Computed values

formula	system	method	remark	r(Cl–Al) for the newly formed bond, product [angstrom]
six-coordinate site of α-AlF3(01-12)	ligand transfer F* + SiCl3(CH3) → Cl* + SiFCl2(CH3), which hands Cl to a top Al atom (originally bonded to 6 F), 1.92 nm² cell	r2SCAN+rVV10	-	2.14
fluorinated α-Al2O3(0001), θ(F) = 15.3 nm⁻²	ligand transfer F* + SiCl4 → Cl* + SiFCl3, which hands Cl to a top Al atom (originally bonded to 3 O and 3 F), 1.37 nm² cell	r2SCAN+rVV10	a surface atom is also pulled from its site; the product has a lower form	2.05